With HSE06 hybrid DFT, we obtain for tetragonal AlIn$_2$Se$_4$ in P$\bar{4}$2c, #112 a calculated band gap of 0.00 eV.
Calculations on orthorhombic Cu$_3$Mg in Pmmn, #59 with EAM (force field) (remark: doubtful: it relaxed to a cell whose proportions differ from the given one's by over 8%) yield a volume of 14.9 Å³ per atom.
With r²SCAN+SOC, we obtain for tetragonal Mo$_5$Ti$_3$ in P4/mmm, #123 (under biaxial strain of +2.4% in the (110) plane) a density of states within about 0.2 eV of the Fermi level of 1.055 states/eV per atom and a mean in-plane stress, positive in tension of 4.873 GPa.
With LDA+U, we obtain for rhombohedral TiScY$_2$O$_6$ in R$\bar{3}$, #148 a magnetic moment of 0.10 μB per atom.